Calculated properties

* splitting of Al(C2H5)3Br* into Al(C2H5)2Br* and C2H5* on the Al3Ta(110) surface with aluminum as the outermost layer: optB88-vdW//rev-vdW-DF2 (remark: this method puts whole depositions too far uphill) reaction energy for separately adsorbed reactants and products -0.53 eV
* the aqueous cleavage of the Mo-O bond of MoO2(OH)-OMoO2OH (a cluster model of MoO3) by H2O2 (keeping its O-O bond), 3 further explicit waters, etchant at 1 mol/L, a path on which the metal first binds the new group: r²SCAN-D4/SMD//B3LYP-D4 (remark: this method missed its lab check; no saddle was found, so a constrained structure stands in for it; includes the metal's uptake of water; the metal may hold too few waters; forms with a further bridge, which can be much lower, were left out) ΔG‡(TS1) vs. separated reactants (Mo–O formation, 25 °C) 15.1 kJ/mol